[PBEsol] α-cristobalite SiO2(101) with 4.9 NH2 per nm², band of the umbrella of CH3 bonded to C (3 modes per cell) at the reacting site after the step N-H* + Hf(NEtMe)4 → N-Hf(NEtMe)3* + HNEtMe, 1.6 nm² cell (remark: such values missed their lab check in r2SCAN+rVV10; one of several forms of this termination; the product may have lower forms): intensity-weighted ⟨ν̃_harm⟩ = 1331 cm^-1
[PBEsol] (001) face of silicon (2×1 structure, rest of the surface covered with H), band of the antisymmetric deformation of SiH3 bonded to Si (2 modes per cell) at the reacting site after the step Si2H6(g) → Si2H5* + H* (at the two atoms of one dimer (bare Si and bare Ge)), 2.4 nm² per periodic cell (remark: the product may have lower forms): intensity-weighted ⟨ν̃_harm⟩ = 881 cm^-1